First-principles data

We ran DFT (PBEsol) on a gold atom occupying a platinum lattice site (AuPt) in fluorite-type Ga2Pt (No. 225) (1 in 8) (remark: doubtful) and found that its substitution energy E_sub is 0.9 eV.